r2SCAN+D4 run on Si2H4O(OH)Cl (space group #1) finished: E_f = -0.99 eV/atom
r2SCAN run on Zr4AsTe3 (space group #187) finished: E_f = -1.08 eV/atom